{"compound": "Mo(110) (clean surface)", "system": "S atom (bonded to 4 Mo of the surface) of reacted SF4 (split into S (on Mo) and 4 × F (on Mo)), coverage 0.89 × 10¹⁴ cm⁻²", "method": "r²SCAN+rVV10", "remark": "other products may be lower", "shortest adsorbate–surface S–Mo distance [Å]": 2.38, "d_max(S–Mo_surf) [Å]": 2.75, "height along the surface normal, measured from the adsorbate-free slab's topmost heavy atom [Å]": 1.7}